Calculated properties

formula & space group & case & method & remark & result \\
\hline
tetragonal intermetallic ZrTiZn & P4/mmm & - & GGA-PBEsol & - & bulk elastic modulus 108 GPa \\
AgSeO3 & P21/m & - & HSEsol & without LO-TO splitting & maximum zone-center phonon frequency (no LO-TO splitting) 861 1/cm \\
orthorhombic CdZnSeTe & Pmm2 & ε$_{biax}$ = +3% in the (001) plane, all other strains zero & SOGGA & - & computed band gap 0.45 eV \\
rhombohedral Ba$_{3}$Ca$_{3}$Bi$_{2}$SbH$_{3}$ & R32 & - & r²SCAN & without LO-TO splitting & maximum zone-center phonon frequency (no LO-TO splitting) 771 1/cm \\